DFT (LDA) gives Bi2Pt2SrZr in R3m, rhombohedral (biaxially strained by +2.25% in the (0001) plane) (remark: doubtful) a density of states within about 0.2 eV of the Fermi level of 0.103 states/eV per atom.

rSCAN gives AuGaIN in R3m, rhombohedral a density of states within about 0.2 eV of the Fermi level of 0.294 states/eV per atom.

DFT-r2SCAN predicts that IrOsSe4 in P2/m, monoclinic has a density of states within about 0.2 eV of the Fermi level of 0.942 states/eV per atom.

DFT (LDA) gives Si2VW in Pmmm, orthorhombic a density of states within about 0.2 eV of the Fermi level of 0.659 states/eV per atom, a mean Fermi velocity of 5.205 10⁵ m/s, a shear modulus (Hill average) of 95.65 GPa, a Young's modulus (Hill average) of 250.4 GPa, a Poisson's ratio (Hill average) of 0.309 and a longitudinal speed of sound in a polycrystal of 6.154 km/s.

DFT (LDA) predicts that Au3Fe2Ni3 in Pmmm, orthorhombic has a density of states within about 0.2 eV of the Fermi level of 1.289 states/eV per atom, a spin polarisation near the Fermi level of -75.67 % and a largest spin moment on one atom of 2.845 μB.

DFT-PBE predicts that SnMoSTe3 in P3m1 has a density of states within about 0.2 eV of the Fermi level of 0.379 states/eV per atom.

DFT-PBEsol gives In3O4Br in P4/mmm (on the lattice of In3O4Cl) (remark: doubtful) a density of states within about 0.2 eV of the Fermi level of 0.054 states/eV per atom.

DFT-r2SCAN predicts that B2CoNi in P4/mmm, tetragonal has a density of states within about 0.2 eV of the Fermi level of 0.324 states/eV per atom, a mean Fermi velocity of 5.887 10⁵ m/s, a spin polarisation near the Fermi level of 23.34 % and a largest spin moment on one atom of 0.780 μB.

SCAN gives Sn2GePb in P3m1 a density of states within about 0.2 eV of the Fermi level of 0.186 states/eV per atom and a mean Fermi velocity of 4.143 10⁵ m/s.

DFT-PBEsol predicts that ordered InTe0.5S0.5 in R-3m, rhombohedral has a density of states within about 0.2 eV of the Fermi level of 0.469 states/eV per atom and a mean Fermi velocity of 7.560 10⁵ m/s.

DFT (LDA) gives S2Se2TaW in P-6m2, hexagonal a density of states within about 0.2 eV of the Fermi level of 0.466 states/eV per atom.

rev-vdW-DF2 gives HgF (mercurous fluoride) in F-43m, cubic a density of states within about 0.2 eV of the Fermi level of 0.422 states/eV per atom, a mean Fermi velocity of 5.793 10⁵ m/s and an energy relative to the I4/mmm structure of 393.4 meV/atom.

DFT-PBEsol predicts that AlP3Sc2 in P-6m2, hexagonal (under an applied pressure of 2.5 GPa) has a density of states within about 0.2 eV of the Fermi level of 0.191 states/eV per atom.

rev-vdW-DF2+U predicts that Br2CuO2Sr2 in I4/mmm, tetragonal (ε_[001] = +1.5%, uniaxial) has a density of states within about 0.2 eV of the Fermi level of 0.118 states/eV per atom.

DFT (LDA) gives NbO6Sr2Ti in P4/mmm, tetragonal ([110], [001] shear strain component = +4.5%) a density of states within about 0.2 eV of the Fermi level of 0.182 states/eV per atom, an energy relative to the unstrained cell of 6.780 meV/atom and a shear stress of 3.999 GPa.

rVV10 predicts that NbS2Te2Zr in P-6m2, hexagonal has a density of states within about 0.2 eV of the Fermi level of 1.059 states/eV per atom.

DFT-PBE gives antiperovskite AlCFe3 a density of states within about 0.2 eV of the Fermi level of 0.899 states/eV per atom, a spin polarisation near the Fermi level of -62.33 %, a largest spin moment on one atom of 1.111 μB, a Drude plasma energy (mean over directions) of 2.347 eV and a resistivity times mean free path, ρλ (mean over directions) of 15.05 10⁻¹⁶ Ω m².

AM05 predicts that HfMoN2 in P-3m1, trigonal (under an applied pressure of 7.5 GPa) (remark: doubtful) has a density of states within about 0.2 eV of the Fermi level of 0.250 states/eV per atom.

DFT-PBE predicts that Cu3Ir3Ta2 in P-4m2, tetragonal (under an applied pressure of 15 GPa) has a density of states within about 0.2 eV of the Fermi level of 0.698 states/eV per atom.

DFT-PBEsol gives Ca3PBi in Pmm2 a density of states within about 0.2 eV of the Fermi level of 0.358 states/eV per atom.

DFT (LDA) predicts that C2SiW in Pmn2_1, orthorhombic (biaxially strained by +0.75% in the (010) plane) has a density of states within about 0.2 eV of the Fermi level of 0.438 states/eV per atom.

PBE+D3(BJ) predicts that MoReS2Te2 in P3m1, trigonal ([0001] axis strained by +1.6%, remaining dimensions unchanged) has a density of states within about 0.2 eV of the Fermi level of 0.434 states/eV per atom, an energy relative to the unstrained cell of 1.097 meV/atom and a uniaxial stress, positive in tension of 1.054 GPa.

r²SCAN+rVV10 gives AlCo2Cu in P4/mmm, tetragonal a density of states within about 0.2 eV of the Fermi level of 0.805 states/eV per atom, a mean Fermi velocity of 2.988 10⁵ m/s, a spin polarisation near the Fermi level of -51.75 % and a largest spin moment on one atom of 1.165 μB.

WC predicts that Cu (copper) has a density of states within about 0.2 eV of the Fermi level of 0.300 states/eV per atom and a mean Fermi velocity of 10.86 10⁵ m/s.